Calculated properties

We ran LAK on r2SCAN geometries on an O atom (bonded to 2 In and 1 Ga; 3.42 Å from the defect) at interstitial H (charge +1; as a hydroxyl; nearest metals Zn at 2.6 Å, In at 2.6 Å, In at 2.7 Å, Ga at 3.3 Å and Ga at 3.6 Å) in a-InGaZnO₄ at a low density of 4.75 g/cm³ (remark: such values missed their lab check; a learned potential made the glass; includes a lasting rearrangement of the glass) and found that its quadrupole coupling C_Q of ¹⁷O is 5.76 MHz. When a C atom (bonded to 3 C) of gaseous isobutene (isolated molecule) is calculated with r2SCAN ΔSCF on r2SCAN+rVV10 geometries, the core-level C 1s binding energy (from the vacuum level, calibrated to one measured line) is 290.73 eV, the core-level C 1s binding-energy shift (relative to C bonded to 4 H in gaseous CH4) is -0.11 eV, the initial-state part of the C 1s shift (relative to C bonded to 4 H in gaseous CH4) is 0.89 eV and the final-state (screening) part of the C 1s shift (relative to C bonded to 4 H in gaseous CH4) is -1.00 eV. We ran transition-state theory on r2SCAN+rVV10 on bis(tert-butylimido)bis(dimethylamido)molybdenum adsorbed on a full inhibitor layer of butanethiol (bound by BuSH → C4H9S* + ½ H2; 5.6 per nm²), less one molecule per cell, on clean (100)-oriented TiN surface (1.78 nm² cell) (remark: not checked against measurements; its electronic state is in doubt; the reference layer relaxed to a lower form; with estimated vibrations) and found that its log10 of the rate constant of molecular desorption in s⁻¹ (150 °C) is 12.4. When a vacancy of Ga next to a vacancy of N in wurtzite GaN in P63mc (charge +3, spin 3/2, about Cs symmetry, nucleus: Ga with 4 N at 1.93 to 1.95 Å, 1.94 Å from the atom with the most spin, mean of 2 alike) is calculated with r2SCAN on HSE06 geometries (remark: a state with opposed spins is lower; the ground state is unsure), the quadrupole coupling eQVzz/h of ⁶⁹Ga is 12.2 MHz and the net spin on the atom (in its Voronoi cell) is -0.006 electrons. When atomic hydrogen adsorbed on the clean (0001) facet of Ru (coverage 0.99 per nm²) is calculated with vdW-DF2, the shortest bond from adsorbate H to surface Ru is 1.93 Å. We ran r²SCAN on tantalum in Im3̄m (in compression along [111], other stresses relaxed) (remark: past the first instability in r2SCAN) and found that its volume change (at 22% compressive strain) is -8.7 %, its volume change (at 24% compressive strain) is -9.9 %, its volume change (at 26% compressive strain) is -11.2 %, its volume change (at 28% compressive strain) is -12.5 % and its volume change (at 30% compressive strain) is -13.8 %. We ran RPBE//rev-vdW-DF2 on BHCl₂* → BCl₂* + H* on Rh(211) (remark: not checked against measurements) and found that its reaction energy (each species adsorbed separately) is 0.04 eV. We ran rev-vdW-DF2//r2SCAN+rVV10 on the etch step (*O)SiF3 + NH3(g) → *OH + SiF3(NH2)(g) (NH3 breaking the last Si-O back bond; once the site has reacted with 1 HF) on α-quartz SiO2(0001) with 9.7 geminal silanols per nm² (1.44 nm² cell) (remark: not checked against measurements) and found that its adsorption energy before reaction (negative if bound) is -0.77 eV, its reaction energy (from the separated reactants to the separated products) is 0.73 eV, its reaction energy (from the separated reactants to the separated products, at the best site found) is 0.36 eV and its reaction energy (from the separated reactants to the adsorbed products, before desorption) is -0.07 eV. We ran r²SCAN on the C–vacancy complex in platinum in Fm3̄m (C next to 5 Pt) (remark: run without spin, though r2SCAN would give the crystal moments) and found that its shortest C-Pt distance is 1.99 Å, its distance of C from the nearest ideal Pt site (an occupied one) is 1.86 Å and its distance of C from the nearest vacated Pt site is 2.1 Å. We ran r²SCAN on a suspended (111)-oriented film, 0.73 nm in thickness, of molybdenum in Im3̄m (8 atomic layers, with 5.8 F atoms/nm² adsorbed in an ordered layer on the top face, 300 K, current along [10-1], by projection on atomic spheres) and found that its share of the ballistic conductance (on the adsorbed F) is 0.4 %, its share of the ballistic conductance (layer 1 from the top) is 13.1 %, its share of the ballistic conductance (layer 2 from the top) is 6.2 %, its share of the ballistic conductance (layer 3 from the top) is 13.4 %, its share of the ballistic conductance (layer 4 from the top) is 5.1 % and its share of the ballistic conductance (layer 5 from the top) is 10.0 %. We ran r²SCAN on CuHf₄P in P4/mcc (r2SCAN structure) and found that its ballistic conductance per area (across the (001) plane) is 0.526 ×10¹⁵ S/m², its ballistic conductance per area (across the (100) plane) is 0.400 ×10¹⁵ S/m², its ballistic conductance per area (across the (110) plane) is 0.408 ×10¹⁵ S/m², its ballistic conductance per area (across the (101) plane) is 0.501 ×10¹⁵ S/m² and its ballistic conductance per area (across the (111) plane) is 0.492 ×10¹⁵ S/m². We ran r2SCAN+rVV10 on r2SCAN geometries on an extra Zn atom in amorphous hydrogenated SiC (SiC:H) containing 42% H (mean over cells' lowest sites) (remark: not checked against measurements; the glass is a bond-switching model; charge or spin leaves the guest in some cells; a charge between them is left out, as it didn't stay on the guest) and found that its transition level above valence band (+2/0) is 0.09 eV. When the gas-phase ion-pair dissociation e⁻ + CH₃CF₂ → CH₃CF⁺ + F⁻ + e⁻ (parent molecule: 1,1-difluoroethyl radical) is calculated with ωB97M-V//ωB97X-D3(BJ) (remark: not checked against measurements), the thermochemical threshold energy at 0 K is 10.21 eV. When the Ti-C pair (Ti on Al's site and interstitial C) in CuAl2 in I4/mcm (θ phase structure, 96-site supercell, 4.62 Å apart, sharing 1 host neighbour, C beside 4 Al) is calculated with r²SCAN, the shortest C-Al distance is 1.94 Å. When gaseous TeH(OH) is calculated with PBE0-D3(BJ), the Te-H distance (centre to ligand) is 1.667 Å, the Te-O distance (centre to ligand) is 1.964 Å, the intrinsic atomic orbital charge on the central Te is 0.45 e and the Bader charge on the central Te is 0.78 e. We ran ωB97M-V without VV10//ωB97X-D3(BJ) on gaseous CaI2 (name: calcium diiodide) (remark: not checked against measurements) and found that its mean static electronic polarizability is 15.5 Å³. We ran GGA-PBEsol on wurtzite-structure ZnO with 4.17% of its cation sites occupied by Mg (stress-free, one quasi-random Zn46Mg2O48 cell) (remark: not checked against measurements) and found that its lattice constant a is 3.231 Å and its lattice constant c is 5.210 Å. We ran transition-state theory on ωB97M(2)//PBE0-D3(BJ) on the gas-phase reaction Sb(OEt)3 + NH3 → Sb(NH2)(OEt)2 + EtOH (remark: not checked against measurements; the barrier from the reactants' complex may be much higher) and found that its log10 of the rate per molecule in s⁻¹ under 100 Pa of the co-reactant (200 °C) is -7.4, its log10 of the rate per molecule in s⁻¹ under 100 Pa of the co-reactant (300 °C) is -5.8 and its log10 of the rate per molecule in s⁻¹ under 100 Pa of the co-reactant (400 °C) is -4.7. We ran B2GP-PLYP-D3(BJ)//ωB97X-D3(BJ) on gaseous WS3 (name: tungsten trisulfide) (remark: not checked against measurements; spin-contaminated) and found that its vertical ionization energy is 9.05 eV and its adiabatic ionization energy is 8.84 eV. When the gas-phase dissociative electron attachment e⁻ + ZnEt(NEtMe) → Zn(NEtMe)⁻ + C2H5 is calculated with B2GP-PLYP-D3(BJ)//ωB97X-D3(BJ) (remark: not checked against measurements), the thermochemical threshold energy at 0 K is 1.63 eV. We ran rev-vdW-DF2 on Ni(tmeda) adsorbed on Al/Ni-terminated NiAl(110) (tmeda: tetramethylethylenediamine) and found that its shortest bond from adsorbate Ni to surface Ni is 2.43 Å, its shortest bond from adsorbate Ni to surface Al is 2.58 Å, its Ni-N bond length within the adsorbate is 2.16 Å, its C-N bond length within the adsorbate is 1.48 Å and its C-C bond length within the adsorbate is 1.51 Å. We ran harmonic transition-state theory on RPBE//rev-vdW-DF2 on the decomposition of chemisorbed or physisorbed CH₃C(CH₂)NH to surface-bound CH₃C(CH₂)N and H on Ni/Si-terminated NiSi(111) and found that its log10 of the forward rate constant in s⁻¹ (200 °C) is -0.6, its log10 of the forward rate constant in s⁻¹ (300 °C) is 1.8, its log10 of the forward rate constant in s⁻¹ (400 °C) is 3.5 and its log10 of the backward rate constant in s⁻¹ (300 °C, per site at unit coverages) is 0.3. When the reaction O-H* + HfCl4 → O-HfCl3* + HCl at a full inhibitor layer of 2,2,6,6-tetramethyl-3,5-heptanedione (enol) (bound by Hthd + OH* → C11H19O2* + H2O; 1.7 per nm²), less one molecule per cell, on amorphous HfO₂ with 6.7 OH per 100 Å² of surface (1.19 nm² cell) is calculated with r2SCAN+rVV10 (remark: an unconfirmed saddle; one patch of a glass that a learned potential made), the reacting H-Cl distance at the transition state is 1.31 Å, the reacting Hf-O distance at the transition state is 2.07 Å, the reacting O-H distance at the transition state is 2.21 Å and the reacting Hf-Cl distance at the transition state is 4.36 Å. When the gas-phase reaction SnMe3(CH2Ph) → SnMe3 + CH2Ph is calculated with r2SCAN-D4//PBE0-D3(BJ), the bond dissociation enthalpy at 298 K is 215.3 kJ/mol. When Ir on Si's site in zinc-blende SiGe in F-43m (an ordered alloy, in its lowest form at each charge) is calculated with r²SCAN (remark: not checked against measurements), the lowest principal value of the elastic dipole (positive if it expands the crystal) (charge 0) is -2.8 eV, the middle principal value of the elastic dipole (positive if it expands the crystal) (charge 0) is -2.2 eV and the highest principal value of the elastic dipole (positive if it expands the crystal) (charge 0) is 5.0 eV. We ran r²SCAN on charge-compensated La/Ce co-doped polar orthorhombic ZrO₂ (Pca2_1) with La on 12.5% and Ce on 6.25% of cation sites and vacancies on 3.12% of O sites (stress-free, one quasi-random Zr26La4Ce2O62 cell, single domain, axis 1 the long one and 3 along the polarization as counted from fluorite) (remark: not checked against measurements; the polar phase is strongly distorted) and found that its piezoelectric constant d33 is -0.8 pm/V, its piezoelectric constant d31 is -1.4 pm/V, its piezoelectric constant d32 is -1.5 pm/V, its piezoelectric constant d15 is 2.7 pm/V, its piezoelectric constant d24 is 8.4 pm/V and its piezoelectric constant d33,f of a clamped film (along c) is -1.79 pm/V. We ran DD-RSH-CAM on a Pb atom occupying a Zr lattice site (Pb_Zr) in ordered Hf₀.₅Zr₀.₅O₂ in Cmmm (remark: this charge state isn't settled) and found that its distance from the Pb atom to its nearest neighbour, O (charge +2) is 2.03 Å, its displacement of the Pb atom from the lattice site (charge +2) is 0.35 Å, its distance from the Pb atom to its nearest neighbour, O (charge +1) is 2.09 Å, its displacement of the Pb atom from the lattice site (charge +1) is 0.14 Å, its distance from the Pb atom to its nearest neighbour, O (charge 0) is 2.13 Å and its displacement of the Pb atom from the lattice site (charge 0) is 0.00 Å. We ran HSE on the H-H pair (Hᵢ–Hᵢ) in rhombohedral perovskite LAO (in its lowest form at each charge) (remark: rough, as the host's stress is far from linear; not checked against measurements) and found that its transition level above the valence band top at a hydrostatic volume change of -1.5% (+2/0) is 3.367 eV, its transition level above the valence band top at a hydrostatic volume change of +1.5% (+2/0) is 3.372 eV and its transition level above the valence band top at +2% biaxial strain in the (001) plane (+2/0) is 3.377 eV. We ran r²SCAN on polar orthorhombic (Pca21) Hf0.25Zr0.75O2 with uncompensated vacancies on 1.56% of the O sites (stress-free, one quasi-random Zr24Hf8O63 cell) (remark: not checked against measurements) and found that its Hill bulk modulus is 206 GPa and its Hill shear modulus is 108 GPa. When interstitial As in zinc-blende GaAs in F-43m (charge +1) is calculated with r²SCAN (remark: such values missed their lab check, which had only other elements; one k-point can split like atoms by about 0.3 eV), the initial-state Ga 2p binding-energy shift from the perfect crystal (one atom 2.3 Å from the defect's centre) is 0.23 eV, the initial-state Ga 2p binding-energy shift from the perfect crystal (mean over 2 atoms 3.0 Å from the defect's centre) is 0.17 eV, the initial-state Ga 2p binding-energy shift from the perfect crystal (one atom 3.2 Å from the defect's centre) is 0.39 eV, the initial-state Ga 2p binding-energy shift from the perfect crystal (mean over 2 atoms 4.1 Å from the defect's centre) is 0.16 eV, the initial-state Ga 2p binding-energy shift from the perfect crystal (mean over 2 atoms 4.2 Å from the defect's centre) is 0.42 eV and the initial-state Ga 2p binding-energy shift from the perfect crystal (one atom 5.0 Å from the defect's centre) is 0.39 eV. We ran rev-vdW-DF2 on an ordered monolayer of the phosphonic acid C11H25O4P (R-PO(OH)2 → RPO3H* + H*, R = 11-hydroxyundecyl, H* on a surface anion) on bare Cu2O(111) (remark: not checked against measurements; a non-stoichiometric surface may be more stable; a small difference, which magnifies errors; at one density or more, not every molecule is bonded to the surface; at one density or more, protons moved, so the layer isn't quite the equation's product; at one density or more, includes a rearrangement of the surface) and found that its reaction energy per added molecule (on going from 3.23 to 4.84 per nm², negative if favourable) is -2.7 eV. When gaseous Pd(CO) (name: carbonylpalladium) is calculated with ωB97M-V//ωB97X-D3(BJ) (remark: not checked against measurements), the vertical ionization energy is 8.49 eV, the adiabatic ionization energy is 8.34 eV, the vertical electron affinity is 0.24 eV, the adiabatic electron affinity is 0.26 eV and the anion vertical detachment energy is 0.27 eV.